Computed values

compound & method & remark & result \\
\hline
Si(100) with a Ba$_2$MgWO$_6$(100) overlayer & r²SCAN+rVV10 & - & work of separation 1.72 J/m²; shortest distance across 1.69 Å; interface dipole -3.83 eV \\
Er(10-10) with an YP(100) overlayer & r²SCAN+rVV10 & - & work of separation 1.71 J/m²; shortest distance across 2.66 Å; contact potential 0.511 eV \\
HgCdTe$_2$(001) [zincblende (100)] with a rock-salt NbN(100) overlayer & r²SCAN+rVV10 & this method failed a lab check: work of separation & work of separation 0.742 J/m² \\
AlInP$_2$(100) [zincblende (110)] with an AlB$_2$(10-12) overlayer & r²SCAN+rVV10 & this method failed a lab check: work of separation & work of separation 1.32 J/m² \\
La$_2$O$_2$Te(103) with a Nb(110) overlayer & r²SCAN+rVV10 & this method failed a lab check: work of separation & work of separation 1.60 J/m² \\
hexagonal YSi$_2$(10-10) with a PdSb$_2$(100) overlayer & r²SCAN+rVV10 & - & work of separation 1.34 J/m²; shortest distance across 2.41 Å; contact potential 0.165 eV \\
TaS$_2$(0001) with a hexagonal YSi$_2$(10-10) overlayer & r²SCAN+rVV10 & - & work of separation 0.778 J/m²; shortest distance across 2.30 Å; contact potential -1.56 eV \\
tetragonal BaTiO$_3$(100) with a Ga$_2$AsP(100) [zincblende (110)] overlayer, lattice match 4 & r²SCAN+rVV10 & - & work of separation 0.743 J/m²; shortest distance across 1.93 Å; interface dipole 0.996 eV \\
tetragonal MoO$_2$(101) with a PtGe$_2$(010) overlayer & r²SCAN+rVV10 & - & work of separation 1.52 J/m²; shortest distance across 1.92 Å \\
rock-salt NbN(100) with a CoAl(100) overlayer & r²SCAN+rVV10 & - & work of separation 3.88 J/m²; shortest distance across 1.96 Å; contact potential 1.27 eV \\
Ru$_5$Si$_3$(010) with a Nb$_3$B$_4$(001) overlayer, lattice match 2 & r²SCAN+rVV10 & - & work of separation 4.90 J/m²; shortest distance across 2.27 Å; contact potential -0.704 eV \\
YSi(001) with a Ru(10-10) overlayer & r²SCAN+rVV10 & - & work of separation 3.56 J/m²; shortest distance across 2.38 Å; contact potential 1.67 eV \\
InSe(0001) [P-6m2] with a NaAlF$_4$(010) overlayer & r²SCAN+rVV10 & - & work of separation 0.235 J/m²; shortest distance across 3.05 Å; interface dipole -0.381 eV \\
Ca$_2$ZnN$_2$(001) with a CaZn$_2$As$_2$(0001) overlayer, lattice match 2 & r²SCAN+rVV10 & - & work of separation 1.27 J/m²; shortest distance across 1.95 Å; interface dipole 3.00 eV \\
InAs(110) with a CoCr$_2$O$_4$(110) overlayer & r²SCAN+rVV10 & - & work of separation 1.17 J/m²; shortest distance across 2.14 Å; interface dipole 0.0891 eV \\
LuRh$_2$(111) with a Cu(111) overlayer, lattice match 2 & r²SCAN+rVV10 & - & work of separation 3.42 J/m²; shortest distance across 2.42 Å; contact potential -0.289 eV \\
Ta$_4$N$_5$(001) with a body-centered cubic W(100) overlayer & r²SCAN+rVV10 & - & work of separation 6.18 J/m²; shortest distance across 2.07 Å; contact potential 1.83 eV \\
CaF$_2$(111) with a RbLuS$_2$(0001) overlayer & r²SCAN+rVV10 & - & work of separation 0.185 J/m²; shortest distance across 3.15 Å; interface dipole -0.264 eV \\
CuGaS$_2$(110) with a Li$_2$Te(110) overlayer & r²SCAN+rVV10 & - & work of separation 0.405 J/m²; shortest distance across 2.41 Å; interface dipole -0.836 eV \\
InGaP$_2$(001) [zincblende (100)] with a Cu(100) overlayer & r²SCAN+rVV10 & this method failed a lab check: work of separation & work of separation 1.80 J/m² \\
Pa-3 CoS2(100) on Fm-3m Cu(100) & r²SCAN+rVV10 & - & work of separation 1.69 J/m²; shortest distance across 2.27 Å; contact potential 0.347 eV \\
P63/mmc Mg(10-11) on Cmcm Hf3AlN(001), fit 2 & r²SCAN+rVV10 & - & work of separation 2.53 J/m²; shortest distance across 2.83 Å; contact potential -0.161 eV \\
CdTe(100) with a RuTe$_2$(100) overlayer & r²SCAN+rVV10 & - & work of separation 0.815 J/m²; shortest distance across 2.76 Å; interface dipole 0.630 eV \\
BaBr$_2$(001) with a Ta$_2$N(10-10) overlayer & r²SCAN+rVV10 & this method failed a lab check: work of separation & work of separation 0.837 J/m² \\